## PaCl4 (I41/amd), (110) surface, 8.8 Å film
r²SCAN results
E_surf: 0.16 J m-2

## Cd4HgS4Se(11-20) slab (R3m), 6.2 Å thick
N12 results
remark: doubtful: it includes the strain energy of another functional's geometry
E_surf: 0.30 J m-2

## Cs3AuGe4 (Pmmn), (100) surface, 14.2 Å film
r²SCAN+D3(BJ) results
theoretical band gap Eg: 0.86 eV

## Ti2Hf3C3N2 (R3m), neutral H interstitial, 40-atom cell, from the pure elements
r²SCAN+SOC results
remark: doubtful: it includes the strain energy of another functional's geometry
formation enthalpy: 1.42 eV

## 1T-NbS2 (P-3m1), Si_S defect, substituted fraction x = 1/18
TM results
density of states within about 0.4 eV of the Fermi energy: 0.506 states/eV per atom

## IrBiTe (P213)
HSE results
theoretical direct gap Eg,dir: 1.280 eV

## F8MgY2(110) slab (C2/m), 11.0 Å thick
r²SCAN results
ionisation energy: 7.83 eV

## Ag2CuIn4(110) slab (C2/m), 4.1 Å thick
HSE12s results
remark: doubtful: it includes the strain energy of another functional's geometry
E_surf: 0.69 J m-2